{"formula": "bare Co(0001)", "case": "C atom (bonded to H and 2 C) of intact adsorbed aniline, coverage 1.19 per nm²", "xc": "r2SCAN ΔSCF on r2SCAN+rVV10 geometries", "remark": "not checked against measurements", "C 1s core-electron binding energy shift (ΔCEBE) relative to C attached to H and 2 C in an isolated aniline molecule (adjacent heavy atoms at 1.39 and 1.39 Å), after adding the adsorbate-free slab's work function [eV]": -0.32, "initial-state part of the C 1s shift (relative to C bonded to H and 2 C in gaseous aniline, 1.39 and 1.39 Å from its heavy neighbours, after adding the adsorbate-free surface's work function) [eV]": 2.69, "final-state (screening) part of the C 1s shift (relative to C bonded to H and 2 C in gaseous aniline, 1.39 and 1.39 Å from its heavy neighbours, after adding the adsorbate-free surface's work function) [eV]": -3.01}
{"formula": "dried amorphous SiO2 surface with strained, exposed Si and a free OH density of 1.4 nm⁻²", "case": "C atom (in C9H24N3Zr; bonded to 2 H, N and C; C-N 1.47 Å, C-C 1.53 Å) of reacted Zr(NEtMe)4 (split into C9H24N3Zr (on O and Si) and C3H8N (on Si)), coverage 0.69 × 10¹⁴ cm⁻²", "xc": "HSE06 ΔSCF on r2SCAN+rVV10 geometries", "remark": "not checked against measurements; one small patch, and a learned potential made the glass; the surface is metastable, as it has a lower form; other products may be lower", "core-level C 1s binding-energy shift (relative to C bonded to 2 H, N and C in gaseous Zr(NEtMe)4) [eV]": -0.43}
{"formula": "fully oxygen-covered TiN(111), with the O adatoms extending the N sublattice and a third of them carrying H", "case": "C atom (in C4HF5, which has no bond to the surface; bonded to H and 2 C) of reacted hexafluorobutadiene (split into C4HF5 (with H from the slab, with no bond to the surface) and HF (with H from the slab, with no bond to the surface)), coverage 1.08 × 10¹⁴ cm⁻²", "xc": "PBEsol ΔSCF on r2SCAN+rVV10 geometries", "remark": "not checked against measurements; an idealized termination; other products may be lower; a charge-transfer final state, so the main line may lie higher", "core-level C 1s binding-energy shift (relative to C bonded to 2 C and F in gaseous C4F6, after adding the adsorbate-free surface's work function) [eV]": -5.63}
{"formula": "hydroxylated anatase TiO2(001), with 4.7 terminal OH per nm²", "case": "C atom (in C2H5S; bonded to 2 H, C and S) of the adsorbed product of the step OH* + EtSH → SEt* + H2O, coverage 0.78 per nm²", "xc": "HSE06 ΔSCF on r2SCAN+rVV10 geometries", "remark": "not checked against measurements; the real surface's full reconstruction is left out; the product may have lower forms", "core-level C 1s binding-energy shift (relative to C bonded to 2 H, C and S in gaseous EtSH) [eV]": -1.14}
{"formula": "amorphous Al2O3 with 7.2 OH per nm²", "case": "C atom (in CH3; bonded to 3 H, and to O of the surface) of reacted CH2 (turned into CH3 (with H from the slab, on O)), coverage 0.90 per nm²", "xc": "PBEsol ΔSCF on r2SCAN+rVV10 geometries", "remark": "not checked against measurements; one small patch, and a learned potential made the glass; the surface is metastable, as it has a lower form; other products may be lower", "C 1s binding energy shift relative to C bonded to 4 H in gas-phase CH4 [eV]": 0.74}
{"formula": "bare Ru(0001)", "case": "C atom (in C2H6N; bonded to 3 H and N; C-N 1.44 Å) of the adsorbed product of the step Ta(NMe2)5 → Ta(NMe2)4* + NMe2*, coverage 0.99 per nm²", "xc": "r2SCAN ΔSCF on r2SCAN+rVV10 geometries", "remark": "not checked against measurements; the product may have lower forms", "shift in carbon 1s binding energy from that of carbon bonded to 3 H and N in gaseous pentakis(dimethylamino)tantalum, after addition of the adsorbate-free surface's work function [eV]": -0.08, "initial-state part of the C 1s shift (relative to C bonded to 3 H and N in gaseous Ta(NMe2)5, after adding the adsorbate-free surface's work function) [eV]": 2.23, "final-state (screening) part of the C 1s shift (relative to C bonded to 3 H and N in gaseous Ta(NMe2)5, after adding the adsorbate-free surface's work function) [eV]": -2.31}
{"formula": "(2×1)-reconstructed Si(100) surface with one Si–OH and one Si–H per dimer, all Si–OH on the same side of the row", "case": "C atom (in a molecule with no bond to the surface; bonded to H and 2 C; one of 5 alike) of intact adsorbed aniline, coverage 0.85 × 10¹⁴ cm⁻²", "xc": "HSE06 ΔSCF on r2SCAN+rVV10 geometries", "remark": "not checked against measurements", "core-level C 1s binding-energy shift (relative to C bonded to H and 2 C in gaseous aniline, 1.39 and 1.40 Å from its heavy neighbours) [eV]": -0.65}
{"formula": "C", "sg": "Fd-3m", "case": "N on C's site next to Si on C's site, charge -1, atom: C with 3 C at 1.52 to 1.53 Å and 1 Si at 1.81 Å, 1.8 Å from the defect", "xc": "r2SCAN ΔSCF", "remark": "such values missed their lab check", "C 1s core-level shift (CLS) referenced to the ideal bulk crystal [eV]": -2.23, "initial-state term of ΔE_B(C 1s) (defective minus perfect crystal) [eV]": -2.26, "final-state term of the C 1s CLS (referenced to the defect-free bulk) [eV]": 0.03}
{"formula": "clean Mo(110) surface", "case": "C atom (in C5H15N2Si; bonded to 3 H and N; C-N 1.45 Å; one of 2 alike) of reacted SiMe2(NMe2)2 (split into C5H15N2Si (on Mo) and CH3 (on Mo)), coverage 0.89 × 10¹⁴ cm⁻²", "xc": "RPBE ΔSCF on r2SCAN+rVV10 geometries", "remark": "not checked against measurements; other products may be lower", "work-function-corrected C 1s BE shift (adsorbate-free surface Φ added) relative to C bonded to 3 H and N in gas-phase Me2Si(NMe2)2 [eV]": -1.08}
{"formula": "H:Si0.5Ge0.5(100)-(2×1) with both atoms of every dimer singly H-terminated", "case": "C atom (in CH3; bonded to 3 H, and to Si of the surface) of reacted GaMe3 (split into C2H6Ga (on Ge) and CH3 (on Si)), coverage 0.82 × 10¹⁴ cm⁻²", "xc": "r2SCAN ΔSCF on r2SCAN+rVV10 geometries", "remark": "not checked against measurements; one random arrangement of the alloy; other products may be lower", "C 1s core-level shift relative to C bonded to 3 H and Ga in gas-phase GaMe3 [eV]": -0.51, "initial-state part of the C 1s shift (relative to C bonded to 3 H and Ga in gaseous GaMe3) [eV]": 1.36, "final-state (screening) part of the C 1s shift (relative to C bonded to 3 H and Ga in gaseous GaMe3) [eV]": -1.87}
{"formula": "4H-SiC", "sg": "P63mc", "case": "Nb on Si's site, 4H polytype, charge +1, on the Si site with 4 C at 1.88 to 1.89 Å, atom: C with 4 Si at 1.90 to 1.93 Å, 3.0 Å from the defect", "xc": "r2SCAN ΔSCF", "remark": "such values missed their lab check", "carbon 1s core-electron binding energy minus its value at the same site in the defect-free lattice [eV]": 0.59, "C 1s core-level binding energy shift relative to the average over C sites in the perfect crystal [eV]": 0.61, "initial-state contribution to the C 1s core-level shift relative to the same site in the perfect crystal [eV]": 0.69, "final-state contribution to the C 1s core-level shift relative to the same site in the perfect crystal [eV]": -0.10}
{"formula": "hydroxylated m-HfO2(-111) with terminal and bridging OH coverages of 2.3 and 2.3 nm⁻²", "case": "C atom (in C12H14Hf; bonded to 3 H and C; 2.4 Å above the adsorbate-free surface's top heavy atom) of the adsorbed product of the step O-H* + O-Hf(MeCp)2(OMe)* → (O)2Hf(MeCp)2* + MeOH (earlier: Hf(MeCp)2Me(OMe) binds at O-H and loses Me as CH4), coverage 0.76 × 10¹⁴ cm⁻²", "xc": "PBEsol ΔSCF on r2SCAN+rVV10 geometries", "remark": "not checked against measurements; the product may have lower forms", "core-level C 1s binding-energy shift (relative to C bonded to 3 H and C in gaseous Hf(MeCp)2Me(OMe)) [eV]": -0.36}
{"formula": "pristine RuAl (110) facet", "case": "C atom (bonded to 2 H, O and C; one of 4 alike) of intact adsorbed Si(OEt)4, coverage 1.00 × 10¹⁴ cm⁻²", "xc": "r2SCAN ΔSCF on r2SCAN+rVV10 geometries", "remark": "not checked against measurements; at best metastable, as a reacted form is lower", "core-level C 1s binding-energy shift (relative to C bonded to 2 H, O and C in gaseous Si(OEt)4, after adding the adsorbate-free surface's work function) [eV]": -1.10, "initial-state part of the C 1s shift (relative to C bonded to 2 H, O and C in gaseous Si(OEt)4, after adding the adsorbate-free surface's work function) [eV]": 1.18, "final-state (screening) part of the C 1s shift (relative to C bonded to 2 H, O and C in gaseous Si(OEt)4, after adding the adsorbate-free surface's work function) [eV]": -2.28}
{"formula": "a-Si3N4 with 4.3 NH2/nm² and 4.3 NH/nm²", "case": "C atom (bonded to H, N and C; one of 2 alike) of intact adsorbed pyridine, coverage 0.86 × 10¹⁴ cm⁻²", "xc": "PBEsol ΔSCF on r2SCAN+rVV10 geometries", "remark": "not checked against measurements; one small patch, and a learned potential made the glass; the surface is metastable, as it has a lower form; less sure, as electrons probably drifted into a level that the hole pulls down", "core-level C 1s binding-energy shift (relative to C bonded to H, N and C in gaseous pyridine) [eV]": -1.25}
{"formula": "clean W(110) surface", "case": "C atom (in C2H5O; bonded to 3 H and C) of reacted Si(OEt)4 (split into C6H15O3Si (on W) and C2H5O (on W)), coverage 0.88 × 10¹⁴ cm⁻²", "xc": "RPBE ΔSCF on r2SCAN+rVV10 geometries", "remark": "not checked against measurements; other products may be lower", "core-level C 1s binding-energy shift (relative to C bonded to 3 H and C in gaseous Si(OEt)4, after adding the adsorbate-free surface's work function) [eV]": -0.68}
{"formula": "bare NiSi (010) substrate (Pnma axes, b < a, c)", "case": "C atom (in C4F5; bonded to F and 2 C, and to Si of the surface) of reacted hexafluorobutadiene (split into C4F5 (on Ni and Si) and F (on Si)), coverage 0.89 × 10¹⁴ cm⁻²", "xc": "RPBE ΔSCF on r2SCAN+rVV10 geometries", "remark": "not checked against measurements; the thin slab distorts; the surface is metastable, as it has a lower form; other products may be lower", "core-level C 1s binding-energy shift (relative to C bonded to 2 C and F in gaseous C4F6, after adding the adsorbate-free surface's work function) [eV]": -3.61}
{"formula": "bare MgO(100)", "case": "C atom (bonded to 3 H and C; one of 2 alike) of intact adsorbed ZnEt2, coverage 0.71 per nm²", "xc": "PBEsol ΔSCF on r2SCAN+rVV10 geometries", "remark": "not checked against measurements", "core-level C 1s binding-energy shift (relative to C bonded to 3 H and C in gaseous ZnEt2) [eV]": -1.36}
{"formula": "a-InGaZnO4 (6.9 OH/nm²)", "case": "C atom (bonded to 2 C and N) of intact adsorbed aniline, coverage 0.86 × 10¹⁴ cm⁻²", "xc": "HSE06 ΔSCF on r2SCAN+rVV10 geometries", "remark": "not checked against measurements; one small patch, and a learned potential made the glass; the surface is metastable, as it has a lower form", "C 1s core-level shift relative to C bonded to N and 2 C in gas-phase aniline [eV]": -0.23}
{"formula": "wurtzite AlN", "sg": "P6_3mc, #186", "case": "C on the N site next to Ge on the Al site (C_N–Ge_Al), charge 0, atom: C with 1 Ge at 1.85 Å and 3 Al at 1.92 to 1.94 Å, part of the defect", "xc": "r2SCAN ΔSCF", "remark": "such values missed their lab check", "C 1s BE shift referenced to the carbon-on-nitrogen defect with charge -1 [eV]": 1.49, "C 1s BE shift due to initial-state effects, relative to the C-on-N defect at q = -1 [eV]": 1.51, "final-state screening term in ΔE_B(C 1s) relative to C_N(q = -1) [eV]": -0.02}